Computed values

Within RPBE//rev-vdW-DF2, SiClF3 adsorbed on Si-terminated ZrSi2(021) (axes c < a < b) (remark: the same calculation in rev-vdW-DF2 missed its lab check) is found to have an adsorption energy E_ads (negative = bound) of 0.11 eV and an E_f (vs. HF(g), SiH4(g), HCl(g), H2(g)) of -4.05 eV.